{"compound": "LiNbBr6", "space_group": "No. 148", "method": "GGA-PBEsol", "computed smallest direct gap [eV]": 1.308}
{"compound": "Mo2S3Te", "space_group": "P3m1", "system": "-0.75% uniaxial strain along [0001]", "method": "GW (G₀W₀@PBE)", "computed band gap [eV]": 0.71}
{"compound": "La3Ti2N3O4", "space_group": "No. 119", "method": "GGA-PBEsol", "hole mass (harmonic mean over directions) [m_e]": 0.572}
{"compound": "Hf2Ti2VN5", "space_group": "No. 12", "method": "MACE-MPA-0 (machine-learned potential)", "formation energy [eV per atom]": -1.65}